crystal  symmetry  functional  result
CoNi12Ga3  P4/mmm  r2SCAN  states at the Fermi level per eV per atom of its element (Co 3d) 1.02; states at the Fermi level per eV per atom of its element (Ni 3d) 0.57; states at the Fermi level per eV per atom of its element (Ga 4s) 0.067; states at the Fermi level per eV per atom of its element (Ga 4p) 0.14
CaAgSb  P63/mmc  r2SCAN+rVV10  states at the Fermi level per eV per atom of its element (Ca 3d) 0.030; states at the Fermi level per eV per atom of its element (Ag 4d) 0.004; states at the Fermi level per eV per atom of its element (Sb 5s) 0.002; states at the Fermi level per eV per atom of its element (Sb 5p) 0.009
TaRhIrPt  Pmmm  r2SCAN  states at the Fermi level per eV per atom of its element (Ta 5d) 0.20; states at the Fermi level per eV per atom of its element (Rh 4d) 0.86; states at the Fermi level per eV per atom of its element (Ir 5d) 0.73; states at the Fermi level per eV per atom of its element (Pt 5d) 0.55
Cu2LaSn  P6_3/mmc, no. 194  r2SCAN  states at the Fermi level per eV per atom of its element (La 5d) 1.66; states at the Fermi level per eV per atom of its element (La 4f) 0.11; states at the Fermi level per eV per atom of its element (Cu 3d) 0.17; states at the Fermi level per eV per atom of its element (Sn 5s) 0.023; states at the Fermi level per eV per atom of its element (Sn 5p) 0.73
Fe2Co2Ni3  C2/m  r2SCAN  states at the Fermi level per eV per atom of its element (Fe 3d) 0.54; states at the Fermi level per eV per atom of its element (Co 3d) 0.66; states at the Fermi level per eV per atom of its element (Ni 3d) 1.00
AlInZn  Pm, no. 6  r2SCAN  states at the Fermi level per eV per atom of its element (Zn 3d) 0.010; states at the Fermi level per eV per atom of its element (In 5s) 0.12; states at the Fermi level per eV per atom of its element (In 5p) 0.31; states at the Fermi level per eV per atom of its element (Al 3p) 0.22
CaP3 (calcium triphosphide)  C2/m, no. 12  r2SCAN  states at the Fermi level per eV per atom of its element (Ca 3d) 0.004; states at the Fermi level per eV per atom of its element (P 3p) 0.014
AsLaNiPdSn  P4/nmm, no. 129  r2SCAN  states at the Fermi level per eV per atom of its element (As 4s) 0.059; states at the Fermi level per eV per atom of its element (As 4p) 0.26